Simulation summary

LDA predicts that orthorhombic Sc3BAl2N6 in Amm2 (remark: doubtful: it includes the strain energy of another functional's geometry) has a formation energy of -1.40 eV/atom.

PBEsol gives rhombohedral SnPbMg2Li4 in R-3m (+3% axial strain in the [0001] direction) a density of states within about 0.2 eV of the Fermi level of 0.240 states/eV per atom.

PBE predicts that orthorhombic AlW2N3 in Immm (at 8 GPa) has a volume of 9.3 Å³/atom.

rev-vdW-DF2 gives orthorhombic Sn6S5Se in Amm2 (-3% (001) biaxial strain, out-of-plane dimension fixed) (remark: doubtful) an energy relative to the unstrained cell of 19.04 meV/atom.

MS2 predicts that monoclinic ZnPdSr2Si6 in Cm (at 15 GPa) has a density of states within about 0.2 eV of the Fermi level of 0.202 states/eV per atom.

PBEsol predicts that double perovskite BiCuCs2Cl6 in Fm-3m (at 2 GPa) has a lowest optical phonon at the zone centre (negative if imaginary) of 42.61 cm⁻¹.

r²SCAN predicts that rhombohedral NbNaSe3 in R3c has a formation energy of -0.89 eV/atom.

PBEsol predicts that monoclinic AlB2N2P in Cm (using the GaB2N2P cell parameters) has a mean distance to the nearest neighbour of 1.545 Å and a mean distance from the Al site to its 2 nearest neighbours of 1.800 Å.

PBE predicts that SrCu2Sb2 in P-3m1 has a density of states within about 0.2 eV of the Fermi level of 0.483 states/eV per atom.

HSE06@PBE predicts that tetragonal Cd2STe in P-4m2 (+1.5% (110) biaxial strain, out-of-plane dimension fixed) has a theoretical band gap of 1.04 eV.

PBE gives trigonal Zn3CdS4 in P3m1 a volume of 21.6 Å³/atom.

r²SCAN predicts that cubic Ca4Cl5F3 in P-43m has a formation energy of -3.08 eV/atom.

PBE predicts that alpha-cobalt (starting from the P-3m1 structure) has a density of 9.071 g/cm³, a mean distance to the nearest neighbour of 2.472 Å, a lattice constant a of 2.488 Å, a lattice constant c of 4.024 Å and a shortest distance from Co to another atom of 2.472 Å. Experimentally, Co (P63/mmc) has a density of 8.862 g/cm³ (hcp) and a = 2.507, c = 4.069 Å (hexagonal).

PET-OMat-S (machine-learned potential) predicts that orthorhombic TiTa7C8 in Pmmm ((001) biaxial strain, ε = +1.6%) has a volume of 11.3 Å³/atom.

MACE-MPA-0 (machine-learned potential) predicts that Ir2NiSi6 in Immm has a volume of 14.9 Å³/atom.

AM05 predicts that ScTaO4 in I-4m2 has a hole mass (harmonic mean over directions) of 1.915 m_e.